Crystal  Symmetry  Case  Functional  Isotropic part of the surface stress tensor (positive for tension) [N/m]
cubic Na$_3$PSe$_4$(100) slab  #217  2 Se termination above Na$_3$P  r2SCAN meta-GGA  0.7
NiAs-type TiSe(10-10) slab  #194  Se termination above 2 Ti  r2SCAN meta-GGA  0.1
DyCu4Au  F-43m  (110) surface, ending in half a plane of Cu over DyCu2Au  r2SCAN meta-GGA  1.3
trigonal C3 Hf2 Zr1(0001) slab  #164  half a plane of Zr termination above C  r2SCAN meta-GGA  -0.4
L12 NiPt3  Pm-3m  (111) surface, ending in NiPt3 over NiPt3  r2SCAN meta-GGA  3.6
Pt2Mo-type MoNi$_2$(001) slab  -  Ni termination above Mo  r2SCAN meta-GGA  2.1
monoclinic Ag1 Cu3 F6(201) slab  #12  3 F termination above AgCu$_3$  r2SCAN meta-GGA  0.7
NaNbO2F2  P21/c  (001) surface, ending in O over NaF  r2SCAN meta-GGA  0.3
tetragonal Ru2 Si2 Y1(001) slab  #139  half a plane of Y termination above Si  r2SCAN meta-GGA  -0.2
C32H24N2O8Rh2  C2/m  (001) surface, ending in H over C, 2 H, 2 C, 2 C, 2 H, C, H, C, C, 2 H and C2O2  r²SCAN+rVV10  0.0
MgCu2-type SrPt$_2$(100) slab  -  half a plane of Sr termination above 2 Pt  r2SCAN meta-GGA  1.4
triclinic Ag1 Bi1 P2 S6(101) slab  #2  AgS$_2$ termination above Bi  r²SCAN+rVV10  0.0
tetragonal Ag2 F4 Pd1(213) slab  #139  F (out of AgF$_2$) termination above AgF (out of AgF$_2$) and Pd  r2SCAN meta-GGA  0.4
La5Sb3  P63/mcm  (10-10) surface, ending in Sb over La  r²SCAN+rVV10  1.2
tetragonal As2 Ca1 Co2(101) slab  #139  As termination above Co  r2SCAN meta-GGA  0.5
tetragonal Dy1 In5 Rh1(100) slab  #123  half a plane of In termination above DyRhIn$_2$  r2SCAN meta-GGA  1.8
orthorhombic Te1 Zr2(001) slab  #62  half a plane of Zr termination above Te  r2SCAN meta-GGA  1.4
rock salt ZnO(100) slab  #225  ZnO termination above ZnO  r2SCAN meta-GGA  4.1
orthorhombic Br3 Cs1 Cu2(010) slab  #63  Cs termination above Br  r²SCAN+rVV10  0.0
tetragonal O3 Ru1 Sr1(101) slab  #140  half a plane of SrO termination above O  r2SCAN meta-GGA  0.2
orthorhombic Al1 N1 Zr3(130) slab  #63  Al termination above 3 Zr  r2SCAN meta-GGA  1.9
Rh6Sn5B2  P-62m  (10-10) surface, ending in Sn over Sn and 2 Rh  r2SCAN meta-GGA  0.2
monoclinic Au1 In2(100) slab  #11  In termination above In, Au, Au, In, In, In, In and Au  r2SCAN meta-GGA  -0.1
hexagonal B1 Nd1 Pt2(10-10) slab  #180  half a plane of NdB termination above 2 Pt  r2SCAN meta-GGA  1.1
tetragonal Rh2 Si2 Y1(101) slab  #139  half a plane of Y termination above Rh  r2SCAN meta-GGA  0.4
hexagonal In1 Pt1 Th1(10-10) slab  #189  Th termination above Pt  r2SCAN meta-GGA  1.7
cubic perovskite CsYbF$_3$(110) slab  #221  half a plane of F termination above CsYbF  r2SCAN meta-GGA  0.4
B33 HfPt(001) slab  #63  HfPt termination above HfPt  r2SCAN meta-GGA  1.8
triclinic Ba1 Cu1 O4(100) slab  #2  O termination above O and O  r2SCAN meta-GGA  0.3
cubic Al1 Mn1 Ru2(111) slab  #225  half a plane of Mn termination above Ru  r2SCAN meta-GGA  1.8
monoclinic Te3 Tl2(10-1) slab  #15  Te termination above Tl  r²SCAN+rVV10  0.1
HgSn3SbP  P21/m  (001) surface, ending in Sb over 2 Sn  r²SCAN+rVV10  0.4